{"formula": "homogeneous gas-phase protolytic reaction between In(CH3O)2Cl and CH3OH producing In(CH3O)3 and HCl", "xc": "collision-limit rate theory on PW6B95-D3(BJ)//ωB97X-D3(BJ)", "remark": "the same calculation in ωB97M-V missed its lab check on rates; no saddle was found, and the real rate may be far lower", "log10 of an upper bound on the rate constant in cm³ molecule⁻¹ s⁻¹ (100 °C, high-pressure limit)": -24.0, "log10 of an upper bound on the rate constant in cm³ molecule⁻¹ s⁻¹ (200 °C, high-pressure limit)": -21.2, "log10 of an upper bound on the rate constant in cm³ molecule⁻¹ s⁻¹ (300 °C, high-pressure limit)": -19.3, "log10 of an upper bound on the rate constant in cm³ molecule⁻¹ s⁻¹ (400 °C, high-pressure limit)": -18.0}
{"formula": "diamond cubic Si", "sg": "Fd-3m", "case": "Bi on Si's site next to interstitial N, charge +1, spin 1/2, about Cs symmetry", "xc": "DD-PBE0 on HSE06 geometries", "remark": "sensitive to the k-mesh", "net spin on all the Bi atoms [electrons]": 0.06, "net spin on all the N atoms [electrons]": 0.03, "net spin on all the Si atoms [electrons]": 0.91}
{"formula": "second transition state in the aqueous cleavage of the Sn-O bond of Sn(OH)3-OSn(OH)3 (a cluster model of SnO2) by acetic acid", "case": "3 further explicit waters, etchant at 1 mol/L, a path on which the metal first binds the new group; at this point: Sn-O breaks and H transfer", "xc": "B3LYP-D4/C-PCM", "Sn-O distance (bond to the leaving group) [Å]": 2.850, "magnitude of the imaginary frequency [cm-1]": 82}
{"formula": "amorphous Si3N4 substrate covered with NH2 at 4.3 per nm² and NH at 4.3 per nm²", "case": "etch step (*N)Si(OH)3 + H2O(g) + H2O(g) → *NH + H2O(g) + Si(OH)4(g) (H2O breaking the last Si-N back bond, with a second H2O as the proton's relay; once the site has reacted with 2 H2O), at the Si that starts bonded to O at 1.63, O at 1.64, O at 1.64 and N at 1.71 Å, whose 1.71 Å bond breaks, 1.16 nm² cell", "xc": "r2SCAN+rVV10", "remark": "not checked against measurements; one patch of a glass that a learned potential made; one site of one small amorphous model; the surface is metastable, as it has a lower form", "co-adsorption energy of both molecules before reaction (negative if bound) [eV]": -1.33}
{"formula": "amorphous multicomponent oxide with In, Ga and Zn cations in a mole ratio of 2:3:1", "case": "O atom (bonded to 3 Ga at 1.85 to 1.94 Å), defect-free, quenched sample 5", "xc": "DFT (r2SCAN)", "remark": "such values missed their lab check; a learned potential made the glass", "quadrupole coupling C_Q of ¹⁷O [MHz]": 6.55, "field-gradient asymmetry η": 0.53}
{"formula": "amorphous Ga-Zn mixed oxide with a molar Ga-to-Zn ratio of 1:2", "case": "Zn atom (bonded to 4 O; 2.64 Å from the defect) at interstitial H (charge -1; as a hydroxyl; nearest metals Ga at 2.4 Å, Ga at 2.6 Å, Zn at 2.6 Å, Zn at 2.8 Å and Zn at 3.0 Å)", "xc": "DFT (r2SCAN)", "remark": "such values missed their lab check; a learned potential made the glass; metals trap two of the electrons, and in HSE06 such forms are almost never as stable as charge +1", "quadrupole coupling C_Q of ⁶⁷Zn [MHz]": 27.9, "field-gradient asymmetry η": 0.46}
{"formula": "3C-SiC", "sg": "F-43m", "case": "Pb on C's site, charge +3, 3 unpaired electrons, no free-carrier scattering, 1e20 defects/cm³", "xc": "HSE06 (partly with r2SCAN force constants) + T-matrix and Boltzmann transport", "remark": "the same calculation in r2SCAN missed its lab check on dopants that give free carriers; leaves out scattering by the defect's spin or reorientation; from a small supercell, whose images affect the defect strongly", "lattice thermal conductivity at 300 K (with only the defect's mass change) [W/(m K)]": 165}
{"formula": "the aqueous cleavage of the Al-P bond of Al(OH)2(H2O)-PH2 (a cluster model of AlP) by HCl", "case": "3 further explicit waters, etchant at 1 mol/L, its parts already together, a path on which the metal first binds the new group", "xc": "r2SCAN-D4/SMD//B3LYP-D4", "remark": "this method missed its lab check; the change with temperature is unreliable; the metal has fewer neighbors than in many solids, so may react far more easily than its film; the metal may hold too few waters; ωB97M-V's barriers on metals are below measured ones", "log10 of the Eyring rate per bond in s⁻¹ (80 °C, 1 mol/L of preassociated etchant)": 8.3}
{"formula": "amorphous InGaZnO4 generated with a cooling rate of 3 K/ps", "case": "H atom (neighbours Ga at 1.68 Å (which has 2 O), In at 1.94 Å (5 O); nearest O at 2.69 and 2.74 Å) at an O vacancy holding one H (charge 0; as H on metal; the missing O was bonded to 2 In and 1 Ga; nearest metals Ga at 1.7 Å, In at 2.0 Å, In at 2.4 Å, Ga at 3.3 Å and Zn at 3.4 Å)", "xc": "HSE06 on r2SCAN geometries", "remark": "a learned potential made the glass; it may ionize in a larger cell; this form is never the stable one in HSE06", "net s spin on the atom (in its PAW sphere) [electrons]": 0.011}
{"formula": "amorphous SnO2", "case": "reaction Sn-O + H2O → Sn-OH + H-O of one molecule with one Sn-O bond, at one 2.05 Å bond picked as typical, with the attacked Sn bonded to 6 O, and the leaving O to 3 Sn at angles of 102° and 130° to the bond", "xc": "PBE0-D3(BJ) on r2SCAN+rVV10 geometries", "remark": "barely checked against measurements; a learned potential made the glass; other bonds change too; probably about 0.2 eV too low, to judge by coupled cluster on molecules; the search is unsure in glasses with a metal; includes the molecule's move from another atom, where it may react more easily; the attacked bond doesn't fully break", "activation barrier (from the molecule's lowest state beside the bond) [eV]": 0.06}
{"formula": "bulk InAs (F-43m) in which 3.12% of the indium sites are occupied by mercury (impurity density 5.6×10²⁰ cm⁻³)", "case": "periodic array of neutral dopants, at the undoped r2SCAN+rVV10 lattice, no spin-orbit coupling", "xc": "HSE06 on r2SCAN geometries", "remark": "not checked against measurements", "dopant scattering potential for holes (rms matrix element times cell volume, between states 0.52 Å⁻¹ apart and 0.24 eV from the band edge) [eV Å³]": 79}
{"formula": "PdSi", "sg": "Pnma", "case": "free-standing 0.17 nm thick (010) film, 1 atomic layer, 300 K, current along [001]", "xc": "PBEsol + non-self-consistent spin-orbit coupling on rescaled r2SCAN geometries", "remark": "not checked against measurements; as cut, the layer is separate chains rather than a bonded sheet; partly reconstructed from the ideal cut", "ballistic conductance per width [G₀/nm]": 2.21, "ballistic conductance per cross-sectional area [×10¹⁵ S/m²]": 0.999, "ratio to the bulk's ballistic conductance per area": 2.16, "ratio to the bulk's conductivity (at the same constant relaxation time)": 1.13}
{"formula": "gaseous GaH(NMe2)2", "case": "name: bis(dimethylamido)hydridogallium", "xc": "G0W0@ωB97X-D3(BJ)//ωB97X-D3(BJ)", "remark": "not checked against measurements", "binding energy of occupied level 8 (counted from the highest, with levels of like energy grouped) [eV]": 14.8, "binding energy of occupied level 9 (counted from the highest, with levels of like energy grouped) [eV]": 15.1, "binding energy of occupied level 10 (counted from the highest, with levels of like energy grouped) [eV]": 15.3, "binding energy of occupied level 11 (counted from the highest, with levels of like energy grouped) [eV]": 15.6, "binding energy of occupied level 12 (counted from the highest, with levels of like energy grouped) [eV]": 16.6, "binding energy of occupied level 13 (counted from the highest, with levels of like energy grouped) [eV]": 20.0}
{"formula": "yttrium monosilicide (YSi)", "sg": "Cmcm", "case": "randomly placed Y atoms on Si sites, 6.2 per 100 lattice sites, or 12% of the Si sites", "xc": "r2SCAN on PBEsol geometries", "density of states at the Fermi level [states/(eV atom)]": 0.59}
{"formula": "α-cristobalite SiO2(101) with single silanols (one OH per surface Si) at 4.9 per nm²", "case": "reaction O-H* + Co(iPr-amd)2 → O-Co(iPr-amd)* + HiPr-amd (first ligand exchange; iPr-amd = N,N'-diisopropylacetamidinato), 1.63 nm² cell", "xc": "r2SCAN+rVV10", "remark": "not checked against measurements", "reaction energy (from the separated reactants to the separated products) [eV]": -0.52, "reaction energy (from the separated reactants to the adsorbed products, before desorption) [eV]": -1.96, "desorption energy of the gaseous product [eV]": 1.44}
{"formula": "2H-moly disulfide", "sg": "P6_3/mmc", "case": "nearest-neighbor C_S–C_S pair, 2H polytype, at the measured lattice, charge -1, D3h symmetry, local vibrational mode: the 5th highest of 5, mostly of atoms other than the defect's C and C, in a phonon gap", "xc": "DFT (r2SCAN)", "remark": "its lab check passed, but had no case like this", "harmonic wavenumber [cm-1]": 261, "harmonic wavenumber (¹³C in place of ¹²C at both of the defect's C) [cm-1]": 261}
{"formula": "hafnium(III) nitride (HfN)", "sg": "Fm-3m", "case": "palladium diffusion via vacancies, on N's site, paired with a vacancy of N", "xc": "PBEsol on r2SCAN geometries", "remark": "not checked against measurements", "solute-vacancy binding energy (positive if they attract) [eV]": 0.05}
{"formula": "zinc-blende GaP", "sg": "F-43m", "case": "Sn migration by the interstitial mechanism, path: the lowest for long-range travel, charge +2", "xc": "hybrid DFT (HSE06)", "remark": "not checked against measurements", "migration barrier [eV]": 1.35}
{"formula": "Cl diffusion along the coincidence interface of Cu(111) with Ta-terminated trigonal Ta2N(0001)", "case": "matched at 13:9 surface cells, rotated by 13.9°, Ta2N strained by -1.2% and -1.2%", "xc": "DFT (r2SCAN)", "remark": "this method missed its lab check; an idealized interface", "migration barrier of the pair of substitutional Cl and a vacancy on Cu sites (along [-101]) [eV]": 1.81, "migration barrier of the pair of substitutional Cl and a vacancy on Cu sites (along [1-21]) [eV]": 1.81}
{"formula": "the aqueous oxidation of the Si-H bond of Si(SiH3)F2-H (a cluster model of silicon) by H2O2 with HF", "case": "3 further explicit waters, etchant at 1 mol/L, its parts already together, multistep oxidation", "xc": "r2SCAN-D4/SMD//B3LYP-D4", "remark": "this method missed its lab check; the change with temperature is unreliable", "log10 of the Eyring rate per bond in s⁻¹ (80 °C, 1 mol/L of preassociated etchant)": 5.6}
{"formula": "HfZrO4", "sg": "Pc", "case": "La on Hf's site next to a vacancy of O, polar orthorhombic phase, Hf and Zr in alternate (001) planes, charge 0, spin 1/2, on the O site with 2 Hf and 1 Zr at a mean 2.11 Å, about C1 symmetry, nucleus: Zr with 7 O at 2.04 to 2.27 Å, 3.53 Å from the atom with the most spin", "xc": "hybrid DFT (HSE06)", "remark": "the isotropic part lacks core polarization", "axial ⁹¹Zr hyperfine coupling b (A∥ = a + 2b) [MHz]": -0.67}
{"formula": "platinum (Pt)", "sg": "Fm-3m", "case": "iodine hopping between interstitial positions, on the way I takes a site of Pt and pushes that atom out, under 1 bar each of HI and H2, as if the solution stayed dilute and no compound formed", "xc": "r2SCAN+rVV10 + harmonic transition-state theory on rescaled r2SCAN geometries and vibrations", "remark": "not checked against measurements; run without spin, though r2SCAN would give the crystal moments; the small cell strains the interstitial, raising its energy; the small cell strains the saddle, raising its energy; one saddle of the network is mostly a move of host atoms, with an assumed prefactor", "log10 of the permeability in atoms/(m s) (100 °C)": -91.7, "log10 of the permeability in atoms/(m s) (400 °C)": -42.9, "log10 of the permeability in atoms/(m s) (800 °C)": -20.2}
{"formula": "bare hexagonal La2O3(0001) surface", "case": "F atom (in ClF; bonded to Cl) of reacted ClF3 (split into ClF (on La) and 2 × F (on La)), coverage 0.83 per nm²", "xc": "PBEsol ΔSCF on r2SCAN+rVV10 geometries", "remark": "not checked against measurements; other products may be lower; a little less sure, as it converged slowly", "core-level F 1s binding-energy shift (relative to F bonded to Cl in gaseous ClF3, a mean over 3 such atoms) [eV]": -3.62}
{"formula": "reaction ZrBr4* + AlCl2* → AlBrCl2* + ZrBr3* on Al-terminated D023-ZrAl3(110)", "xc": "RPBE//rev-vdW-DF2", "remark": "this method puts whole depositions too far uphill", "reaction energy (each species adsorbed separately) [eV]": 0.34}
{"formula": "hydroxylated α-Al2O3(0001), with 15.3 bridging OH per nm²", "case": "reaction O-H* + O-AlBr2* → (O)2AlBr* + HBr (later ligand exchange; following O-H* + AlBr3 → O-AlBr2* + HBr; the grafted Al is bonded to one O and two OH of the surface), 1.37 nm² cell", "xc": "transition-state theory on HSE06-D3(BJ)//r2SCAN+rVV10", "remark": "r2SCAN+rVV10 missed its lab check on barriers; the products lie above the transition state", "log10 of the rate constant of crossing the barrier in s⁻¹ (100 °C)": 7.9, "log10 of the rate constant of crossing the barrier in s⁻¹ (200 °C)": 8.9, "log10 of the rate constant of crossing the barrier in s⁻¹ (300 °C)": 9.5, "log10 of the rate constant of crossing the barrier in s⁻¹ (400 °C)": 10.0}
{"formula": "alpha-tin(II) oxide", "sg": "P4/nmm", "case": "nearest-neighbor Va_O–N_O pair, charge +1, atom: O with 4 Sn at 2.15 to 2.42 Å, 2.4 Å from the defect", "xc": "PBEsol ΔSCF on r2SCAN geometries", "remark": "such values missed their lab check", "core-level O 1s binding-energy shift (relative to the perfect crystal) [eV]": 0.18}
{"formula": "O-adsorbed NiAl(110) (θ = 8.7 O/nm², initially adsorbate-free surface)", "case": "0.92 nm² cell", "xc": "RPBE//r2SCAN+rVV10", "remark": "a rebuilt layer, which a real surface needn't reach; r2SCAN+rVV10 missed its lab check on level shifts", "change in work function from the unmodified surface [eV]": 0.64}
{"formula": "gas-phase channel e⁻ + WF6·C4H8O → WF6⁺ + C4H8O + 2 e⁻", "case": "thf: tetrahydrofuran", "xc": "r2SCAN-D4//ωB97X-D3(BJ)", "remark": "not checked against measurements", "thermochemical threshold energy at 0 K [eV]": 13.99}
{"formula": "single Rh adatom at a square-microfacet (A-type) step on the Os(0001) surface", "xc": "r2SCAN+rVV10", "remark": "this method missed its lab check on barriers", "hopping barrier on the upper terrace [eV]": 0.590, "hopping barrier along the step's foot [eV]": 1.161, "barrier for descending the step by a hop, from its upper edge [eV]": 0.742, "Ehrlich-Schwoebel barrier by a hop (descent saddle less terrace saddle) [eV]": -0.059, "barrier for descending the step by exchange, from its upper edge [eV]": 1.244, "Ehrlich-Schwoebel barrier by exchange (descent saddle less terrace saddle) [eV]": 0.442}
{"formula": "hydroxylated (-111) surface of monoclinic ZrO2 with 4.5 bridging OH groups per nm²", "case": "C atom (bonded to 3 H and N; one of 6 alike) of intact adsorbed SiH(NMe2)3, coverage 0.75 per nm²", "xc": "PBEsol ΔSCF on r2SCAN+rVV10 geometries", "remark": "its lab check passed, but had no case like this; a bond of the surface opens", "core-level C 1s binding energy (from the vacuum level of the adsorbate-free surface, calibrated to one measured line) [eV]": 290.49}
{"formula": "antipolar orthorhombic (Pbca) HfO2 with Sr on 3.12% of the cation sites and W on 3.12% of the cation sites", "case": "stress-free, one quasi-random Hf30SrWO64 cell", "xc": "DFT (r2SCAN)", "remark": "not checked against measurements", "calculated band gap (counting any defect levels) [eV]": 2.72}
{"formula": "NO* on CH2CHCH2-precovered Ru(0001), 2.9 CH2CHCH2 nm⁻²", "case": "1.02 nm² cell", "xc": "rev-vdW-DF2", "remark": "this method missed its lab check on clean surfaces", "adsorption energy (negative if bound) [eV]": -3.07, "change in adsorption energy from the clean surface (positive if weaker) [eV]": -0.20}